First-principles data

Compound, Space group, Method, Remark, Result, measured
Hg2Pb5S4Se3, R3m, DFT (PBEsol), -, volume 25 Å³ per atom, -
Cu₂CdTiSTe₃, #8, DFT (PBEsol), without LO-TO splitting, top optical phonon 390 cm⁻¹, -
Ge3Si2, I41/amd, HISS, -, theoretical band gap 1.2 eV, "Si0.4Ge0.6 (alloy, amorphous): optical gap = 1.41 eV (film, hydrogenated alloy)"
TiSi₃C₄, #156, PET-OMAD-S (machine-learned potential), -, shear modulus (Hill average) 105.1 GPa; Young's modulus (Hill average) 267.1 GPa; elastic constant C11 391.9 GPa; elastic constant C12 108.9 GPa; elastic constant C13 80.57 GPa; elastic constant C33 427.0 GPa, -